DFT results

Q: What does HSE06 ΔSCF on r2SCAN geometries give for a chlorine–gallium defect pair (ClO–GaZr) in monoclinic ZrO$_2$ (space group P2$_1$/c) (charge 0, on the O site with 3 Zr at 2.05 to 2.16 Å, atom: Zr with 6 O at 2.06 to 2.23 Å and 1 Cl at 2.49 Å, 2.5 Å from the defect) (remark: such values missed their lab check, which had only other elements)?
A: The core-level Zr 3d binding-energy shift (relative to the perfect crystal) is 0.04 eV.

Task: estimate the r2SCAN ΔSCF on HSE06 geometries result for a Zr atom (bonded to 6 O at 2.08 to 2.23 Å and 1 Cl at 2.52 Å; bonded to the added Cl; 1.5 Å into the orthorhombic Hf0.5Zr0.5O2 from the interface) at an O vacancy with added Cl (charge -1; 0.1 Å into the amorphous SiO2 from the interface) in a stack of orthorhombic Hf0.5Zr0.5O2(100) on amorphous SiO2 (remark: atoms' shifts narrowly missed their lab check; one small model of the interface; the alloy is an ordered stand-in; includes a wider rearrangement of the stack; atoms move off their sites).
Answer: core-level Zr 3d binding-energy shift (relative to the mean line inside the orthorhombic Hf0.5Zr0.5O2 without the defect) -0.01 eV